Crystal, Space group, System, Functional, Result
LiTa₄Se₈, "C2/m, No. 12", no spin, r2SCAN+D4, theoretical density 8.21 g/cc; total DOS at the Fermi energy 0.334 per eV per atom
Zr₃TaN₄, "R3̄m, No. 166", -, r2SCAN, theoretical density 9.10 g/cc; E_compound − E_competing phases 98 meV atom⁻¹; cohesive energy 7.23 eV/atom; total DOS at the Fermi energy 0.34 per eV per atom